Simulation summary

crystal & symmetry & method & result \\
\hline
hafnium fluoride (HfF4) & P2_1/c, No. 14 & DFT (r2SCAN) & mean phonon frequency (Hf) 179 cm-1; mean phonon frequency (F) 335 cm-1 \\
Pt-Cd compound Pt3Cd & Cmmm, No. 65 & DFT (r2SCAN) & mean phonon frequency (Pt) 109 cm-1; mean phonon frequency (Cd) 144 cm-1 \\
barium iridium oxide (Ba2IrO6) & P6_3mc, No. 186 & DFT (r2SCAN) & mean phonon frequency (Ba) 88 cm-1; mean phonon frequency (Ir) 190 cm-1; mean phonon frequency (O) 386 cm-1 \\
Gd2OSeF2 & P6_3/m, No. 176 & DFT (r2SCAN) & mean phonon frequency (Gd) 131 cm-1; mean phonon frequency (O) 409 cm-1; mean phonon frequency (Se) 142 cm-1; mean phonon frequency (F) 283 cm-1 \\